First-principles data

CO<sub>2</sub> (space group Pnma, no. 62), pressure: 0.5 GPa | DD-RSH-CAM | calculated band gap: 12.27 eV
C<sub>4</sub>H<sub>4</sub>Br<sub>2</sub>HgN<sub>2</sub> (space group C2/c, no. 15) | HSE06+D3(BJ) (remark: doubtful) | hole mass (harmonic mean over directions): 0.888 m_e
Hf<sub>2</sub>In<sub>2</sub>C (space group R-3m, no. 166) | DFT-PBEsol | density of states within about 0.2 eV of the Fermi level: 0.380 states/eV per atom
HfPSe (space group Immm, no. 71) | RPA@r2SCAN (remark: doubtful: it includes the strain energy of another functional's geometry) | energy of formation: -1.21 eV per atom
Y<sub>9</sub>Al<sub>3</sub>SO<sub>2</sub> (space group P-3m1, no. 164), uniaxially strained by -0.75% along [0001] | PET-OMat-S (machine-learned potential) | volume: 22.9 Å³ per atom
Ti3NbCN3 (space group Amm2) | DFT (LDA) | density of states within about 0.2 eV of the Fermi level: 0.356 states/eV per atom
ZrSc<sub>3</sub>N<sub>4</sub> (space group Pm-3m, no. 221) | PET-MAD-S 1.6 (machine-learned potential) | bulk modulus: 211 GPa
LiO<sub>2</sub>Cl (space group Cmcm, no. 63) | HSE06+D3(BJ) | calculated band gap: 4.65 eV